First-principles data

hydroxylated m-HfO2(001) [7.6 bridging OH nm⁻², 1.9 OH nm⁻² → Br], A = 1.05 nm² per surface cell | r2SCAN+rVV10 | mean Bader charge before modification of surface Hf bonded to 1 Br of the added atoms 2.69 e | mean net atomic charge (Bader) after modification, surface Hf with 1 added Br neighbours 2.64 e | initial mean bond distance to back-bonded O neighbors, intact bonds, for surface Hf that takes up 1 added Br 2.086 Å | mean d(Hf–O) of intact back bonds, post-modification, surface Hf with 1 added Br 2.102 Å
the aqueous cleavage of the Si-O bond of Si(OH)3-OTi(OH)3 (a cluster model of a silicate of Ti) by water, 3 further explicit waters, in pure water, associative path | ωB97M-V/SMD//B3LYP-D4 (remark: this method missed its lab check; includes the metal's uptake of water; the metal may hold too few waters; forms with a further bridge, which can be much lower, were left out) | G(reactant complex) − G(separated reactants) at 25 °C 2.5 kJ mol⁻¹ | free energy of the adduct intermediate relative to the isolated reactants at 25 °C 67.7 kJ mol⁻¹ | ΔG(separated reactants → product complex) at 25 °C 22.3 kJ mol⁻¹
a-InGaZnO4 model prepared by cooling at 3 K/ps, O atom (bonded to 2 In and 1 Zn; 3.74 Å from the defect) at an O vacancy holding two H (charge 0; as two H on metals; the missing O was bonded to 2 In and 1 Ga; nearest metals Ga at 1.9 Å, In at 2.0 Å, In at 2.5 Å, Zn at 3.1 Å and Ga at 3.4 Å) | HSE06 on r2SCAN geometries (remark: such values missed their lab check; a learned potential made the glass) | NQCC C_Q for ¹⁷O 4.89 MHz
clean (110) facet of W, reaction HfCp2Me2 → Hf(C5H5)2Me* + Me* (HfCp2Me2 = bis(cyclopentadienyl)dimethylhafnium) at a full inhibitor layer of (dimethylamino)trimethylsilane (bound by SiMe3(NMe2) → SiC5H14N* + ½ H2; 2.0 per nm²), less one molecule per cell,, in-plane cell area 1.48 nm², pressure of the gas 10 Pa | transition-state theory on optB88-vdW//r2SCAN+rVV10 (remark: not checked against measurements; the product can fall back, so it assumes a further step that takes 1 s; with estimated vibrations) | log10 of the net rate per site in s⁻¹ at 150 °C, for this reaction in the absence of competing ones 4.1 | log10 of the net rate per site in s⁻¹ at 250 °C, for this reaction in the absence of competing ones 1.0 | log10 of the net rate per site in s⁻¹ at 350 °C, for this reaction in the absence of competing ones -1.8
Br⁺ fragment ion production via e⁻ + PHBr → PH + Br⁺ + 2e⁻ in the gas phase | PBE0-D3(BJ)//ωB97X-D3(BJ) (remark: not checked against measurements) | thermodynamic energy threshold E_thr at 0 K 14.57 eV
aqueous oxidation of the Si-C bond of Si(OSiH3)3-CH3 (a cluster model of a low-k organosilicate) by HO2⁻, 3 additional explicit water molecules, 1 M etchant, stepwise oxidation | LC-ωPBE-D3(BJ)/SMD//B3LYP-D4 (remark: this method missed its lab check; the change with temperature is unreliable) | log10(k_Eyring/s⁻¹) per bond at 80 °C with 1 mol/L etchant -10.5
gas-phase oxidative addition Ir(EtCp) + NH3 → IrH(EtCp)(NH2) | ωB97X-D3(BJ) | N–H distance in the product (broken bond) 2.34 Å | product Mayer bond order for the broken nitrogen–hydrogen bond 0.00 | d(Ir–N) of the new bond in the product 1.90 Å | BO_Mayer(Ir–N) of the new bond in the product 1.21 | d(Ir–H) of the new bond in the product 1.60 Å | BO_Mayer(Ir–H) of the new bond in the product 0.94
glassy Ga2O3, reaction Ga-O + H2O → Ga-OH + H-O of one molecule with one Ga-O bond, local geometry of one bond selected for a low transition state: length 1.93 Å, Ga–O–Ga angles involving it 93° and 137°, 4 O nearest neighbours at the attacked Ga, 3 Ga at the leaving O | rev-vdW-DF2 on r2SCAN+rVV10 geometries (remark: the same calculation in r2SCAN+rVV10 missed its lab check on reaction energies; a learned potential made the glass; other bonds change too; the search is unsure in glasses with a metal; the molecule falls apart with no barrier) | energy of the product minus that of the free molecule plus the empty glass -0.64 eV
ordered Sc0.125Al0.875N (Cm), tin atom occupying a scandium lattice site (Sn_Sc), chemically ordered alloy | DD-RSH-CAM (remark: a further charge may be stable; this method missed its lab check) | highest thermodynamically stable charge state 1 e | lowest stable charge state -1 e
Ga-Zn-O in the amorphous phase (Ga:Zn at. ratio 2:1), O atom (bonded to 3 Ga and 1 Zn; 2.94 Å from the defect) at an O vacancy holding one H (charge +1; as H on metal; the missing O was bonded to 2 Ga and 2 Zn; nearest metals Ga at 1.8 Å, Zn at 2.1 Å, Ga at 2.4 Å, Zn at 2.6 Å and Ga at 3.4 Å) | LAK on r2SCAN geometries (remark: such values missed their lab check; a learned potential made the glass) | NQCC C_Q for ¹⁷O -2.86 MHz
the gas-phase dissociative electron attachment e⁻ + Ru(allyl)Cl(CO) → Ru(allyl)(CO)⁻ + Cl | r2SCAN-D4//ωB97X-D3(BJ) (remark: not checked against measurements; a ground state's spin is unsure) | thermodynamic energy threshold E_thr at 0 K 3.09 eV
otherwise H-terminated Si(001)-(2×1), reaction SiHCl3(g) → SiHCl2* + Cl* (dissociative adsorption) at the two atoms of one dimer (bare Si and bare Si), lateral cell area of 2.36 nm² | transition-state theory on HSE06-D3(BJ)//r2SCAN+rVV10 (remark: r2SCAN+rVV10 missed its lab check on barriers) | log10 k (s⁻¹) for barrier crossing from the adsorbed state, 800 °C 11.2 | log10 k (s⁻¹) for barrier crossing from the adsorbed state, 1000 °C 11.3
gas-phase reaction TiH(OEt)3 → Ti(OEt)2 + EtOH | CCSD(T)//PBE0-D3(BJ) (remark: not checked against measurements; the saddle lies below the separated products; the products need a change of spin) | enthalpy of activation, ΔH‡, at T = 298 K for one step 232.6 kJ mol⁻¹
gas-phase dissociation MoCp2(OMe)2 → MoCp(OMe)2 + Cp | B2GP-PLYP-D3(BJ)//ωB97X-D3(BJ) (remark: not checked against measurements) | bond dissociation energy (BDE) at 0 K 2.70 eV
Hf0.5Zr0.5O2:Ca (6.25 cat%) in the monoclinic P21/c phase with compensating V_O on 3.12% of sites, relaxed lattice parameters and positions (zero stress), one Hf15Zr15Ca2O62 SQS, no configurational averaging | r2SCAN+rVV10 | εr^S (static, mean) 18.0 | ε_min^S (static, smallest principal value) 15.1 | intermediate principal clamped static permittivity ε^S 19.0 | maximum principal static dielectric constant, strain-clamped 20.0
gas-phase ion-pair process e⁻ + TaF2(OH) → TaF2⁺ + OH⁻ + e⁻ | B2GP-PLYP-D3(BJ)//ωB97X-D3(BJ) (remark: not checked against measurements) | thermodynamic energy threshold E_thr at 0 K 11.93 eV